rutile stannic oxide in P4₂/mnm, #136, Ni_Sn, substituted fraction x = 1/8 by DFT-r2SCAN -> unit-cell parameter a 4.713 Å, unit-cell parameter c 3.169 Å, average distance from the dopant site to its 6 nearest neighbors 1.930 Å, relative change in volume per atom -3.399 %
WTa₂HfSi₂ in Fmm2, #42 by DFT-r2SCAN -> unit-cell parameter a 5.063 Å, cell length b 8.751 Å, unit-cell parameter c 8.728 Å
Y₈GeTe₃Se₃ in R-3m, #166, S_Te, substituted fraction x = 1/6 by DFT-r2SCAN -> unit-cell parameter a 8.282 Å, unit-cell parameter c 20.63 Å, average distance from the dopant site to its 6 nearest neighbors 2.834 Å, relative change in volume per atom -2.347 %
PdCuSn2 in P-3m1 by DFT-r2SCAN -> unit-cell parameter a 4.096 Å, unit-cell parameter c 5.321 Å, density 8.750 g/cm^3, average nearest-neighbor distance 2.677 Å, closest atom–atom distance 2.661 Å